First-principles data

Within DFT (PBEsol), Co3Pu [#166] (+1% biaxial strain parallel to (0001)) (remark: doubtful) is found to have a volume per atom of 13.5 A^3/atom.
Within DFT (PBEsol), Pt5Cr [#65] is found to have a volume per atom of 14.6 A^3/atom.
Within HISS, Cu3RuNi [#44] is found to have a volume per atom of 11.9 A^3/atom.
Sn6CoLa [#123] (at 0.5 GPa) was studied in r2SCAN+rVV10, where its volume per atom equals 25.7 A^3/atom.
Within DFT (PBEsol), Cu2CoTiSe4 [I-42m] is found to have a volume per atom of 20.7 A^3/atom.
Within HSE06 hybrid DFT, Pt5ScSb [#123] (uniaxially strained by +3.6% along [100]) is found to have a volume per atom of 17.4 A^3/atom.
Al4NiPtCu2 [#74] was studied in r2SCAN+rVV10, where its volume per atom equals 12.9 A^3/atom.
Within rev-vdW-DF2, IBr3 [#2] is found to have a volume per atom of 34.4 A^3/atom.
CdPb3SeTe3 [#8] (+1% biaxial strain parallel to (001)) was studied in PET-OMat-S (machine-learned potential), where its volume per atom equals 33.2 A^3/atom.
La3PbTe4 [#65] was studied in PET-MAD-S 1.6 (machine-learned potential), where its volume per atom equals 34.6 A^3/atom.
Sc4Ta2O11 [P-1] was studied in DFT (PBEsol), where its volume per atom equals 11.0 A^3/atom.
Within HSE06 hybrid DFT, AlCr2YO6 [#146] (R3-type order, 62% pairs of dissimilar atoms) (remark: not the ground state) is found to have a volume per atom of 10.3 A^3/atom.